{"formula": "4H-silicon carbide", "case": "Ta_C, 4H, C k site, +1 charge state, off-center Ta", "xc": "HSE06 (partly with r2SCAN force constants) + T-matrix", "remark": "not checked against measurements; the defect's scattering is probably a little low; a charged defect's resonance can depend on the cell's size; from a small supercell, whose images affect the defect strongly", "lowest resonant phonon-scattering frequency (sharp or broad, from the scattering phase shifts) [THz]": 3.5}